compound  symmetry  theory  result
CsNiRhBr6  P312  r2SCAN+U+rVV10  mean Bader basin volume V_Bader of Cs 39.3 Å3; mean Bader basin volume V_Bader of Ni 11.1 Å3; mean Bader basin volume V_Bader of Rh 14.5 Å3; mean Bader basin volume V_Bader of Br 33.6 Å3
HfTi  Cmcm  DFT-r2SCAN  mean Bader basin volume V_Bader of Hf 21.9 Å3; mean Bader basin volume V_Bader of Ti 17.8 Å3
Er(IO3)3  P2_1/c  DFT-r2SCAN  mean Bader basin volume V_Bader of Er 12.5 Å3; mean Bader basin volume V_Bader of I 16.4 Å3; mean Bader basin volume V_Bader of O 15.0 Å3
Ba2Au4Ga3Sb  P-4m2  DFT-r2SCAN  mean Bader basin volume V_Bader of Ba 25.8 Å3; mean Bader basin volume V_Bader of Au 27.1 Å3; mean Bader basin volume V_Bader of Ga 17.7 Å3; mean Bader basin volume V_Bader of Sb 26.2 Å3